Crystal & Space group & Case & Functional & Result \\
\hline
Pb2SiC & P3m1 & - & DFT (PBEsol) & density of states within about 0.2 eV of the Fermi level 0.442 states/eV per atom \\
intermetallic NbTiMo4 & Cmmm & - & r2SCAN+rVV10+SOC & density of states within about 0.2 eV of the Fermi level 0.559 states/eV per atom \\
Co4HfTaSi4 (cobalt hafnium tantalum silicide) & Cmmm & - & DFT-LDA & density of states within about 0.2 eV of the Fermi level 0.458 states/eV per atom \\
SrZn2AlSi (strontium zinc aluminum silicide) & Imm2 & at the lattice parameters of CaZn2AlSi & r2SCAN meta-GGA & density of states within about 0.2 eV of the Fermi level 0.196 states/eV per atom; Drude plasma energy (mean over directions) 4.586 eV; resistivity times mean free path, ρλ (mean over directions) 20.95 10⁻¹⁶ Ω m² \\
intermetallic TiAu3 & P4/mmm & - & vdW-DF3-opt2 & density of states within about 0.2 eV of the Fermi level 0.726 states/eV per atom; mean Fermi velocity 4.769 10⁵ m/s \\
Sn2S3Te & P3m1 & on the lattice of Zr2S3Te & HSE06 hybrid DFT & density of states within about 0.2 eV of the Fermi level 0.159 states/eV per atom \\
IrPd3Cu4 & P4/mmm & on the lattice of IrPd3Zn4 & r2SCAN+SOC & density of states within about 0.2 eV of the Fermi level 1.060 states/eV per atom \\
ZrTaSnTe6 & P3m1 & - & rVV10 & density of states within about 0.2 eV of the Fermi level 0.630 states/eV per atom; shear modulus (Hill average) 13.37 GPa; Young's modulus (Hill average) 34.80 GPa; elastic constant C11 63.63 GPa; elastic constant C12 20.34 GPa; elastic constant C13 16.71 GPa \\
Ti2Pt2Au2InAl & P-4m2 & - & r2SCAN meta-GGA & density of states within about 0.2 eV of the Fermi level 0.540 states/eV per atom \\
LaPtBN & P4/nmm & - & r2SCAN meta-GGA & density of states within about 0.2 eV of the Fermi level 0.290 states/eV per atom \\
L12 ScIr3 & - & - & HSE06 hybrid DFT & density of states within about 0.2 eV of the Fermi level 0.774 states/eV per atom; mean Fermi velocity 4.838 10⁵ m/s \\
RuNi2Cu & P-6m2 & +1% biaxial strain in the (11-20) plane, other dimensions held & DFT (PBEsol) & density of states within about 0.2 eV of the Fermi level 1.104 states/eV per atom; mean Fermi velocity 3.131 10⁵ m/s; energy relative to the unstrained cell 3.796 meV/atom; mean in-plane stress, positive in tension 5.031 GPa \\
intermetallic TaNi6Sn & P4/mmm & (110)-plane biaxial strain: -2% & DFT-LDA & density of states within about 0.2 eV of the Fermi level 0.550 states/eV per atom \\
intermetallic HfIr & P4/mmm & - & DFT (PBEsol) & density of states within about 0.2 eV of the Fermi level 0.748 states/eV per atom; mean Fermi velocity 5.162 10⁵ m/s \\
Mg3TiIr4 & P4/mmm & - & BEEF-vdW & density of states within about 0.2 eV of the Fermi level 0.400 states/eV per atom \\
intermetallic Co2Al5 & C2/m & - & HSE06 hybrid DFT & density of states within about 0.2 eV of the Fermi level 0.243 states/eV per atom \\